First-principles data

## interstitially incorporated Zn in amorphous Nb2O5, charge +2, mean over cells
r2SCAN results
remark: not checked against measurements; a learned potential made the glass
barrier to diffuse 10 Å from its lowest-energy site: 1.14 eV